## tetragonal ZnHfN<sub>2</sub> in I4<sub>1</sub>/amd, No. 141, (101) face, terminated by ZnN over HfN, from the bulk band edges
HSE06 results
ionization energy: 5.1 eV

## CaSn(BO3)2 in R-3, (01-12) surface, ending in half a plane of O over B, O, half a plane of O and CaSn
r²SCAN results
surface energy γ: 0.9 J m⁻²

## chalcopyrite cadmium germanium phosphide, (101) face, terminated by half a layer of P over Cd, from the bulk band edges
r²SCAN results
ionization energy: 4.8 eV

## rhombohedral NbSeS in R3m, No. 160
r²SCAN+rVV10 results
energy per unit area required to peel a layer from the bulk: 23.2 meV/Å²
energy cost per atom of exfoliating a layer: 77 meV/atom
vacuum level shift ΔE<sub>vac</sub> across the layer: 0.25 eV
vertical distance between the top and bottom atoms of a layer: 3.24 Å